Si28B6P4O75 glass (a borophosphosilicate with Si, B and P in the atomic proportions 14:3:2), reaction P-O + HF → P-F + H-O of one molecule with one P-O bond, lowest of all such bonds tested by PBE0-D3(BJ) on r²SCAN+rVV10 geometries (remark: the same calculation in r2SCAN+rVV10 missed its lab check on reaction energies; the glass is a bond-switching model) → reaction energy relative to the gas-phase molecule and the pristine glass (negative = exothermic) -0.59 eV
complexation reaction [SiO2(OH)2]²⁻ + C2H2O4 = [Si(C2O4)(OH)4]²⁻ in water, ligand, in any protonation state: oxalate by ωB97M-V/SMD//B3LYP-D4 with no outer waters (remark: not checked against measurements, and ωB97M-V/SMD's mean absolute error on binding constants is 8.1 log units) → log Keq at 25 °C 22.2, ΔG°_rxn(25 °C) -126.7 kJ mol⁻¹
gas-phase abstraction from SiBr4 by CH3 to form SiBr3 and CH3Br by PW6B95-D3(BJ)//ωB97X-D3(BJ) → 298 K reaction enthalpy 65.0 kJ mol⁻¹
MoOCl4(a) → MoOCl3(a) + Cl(a) on the Mo(110) surface with a preadsorbed silicon density of 10.7 atoms/nm², A = 1.12 nm² by rev-vdW-DF2 (remark: this method missed its lab check on clean surfaces' barriers) → transition-state level on the energy profile, with the gas-phase reactant as zero -2.29 eV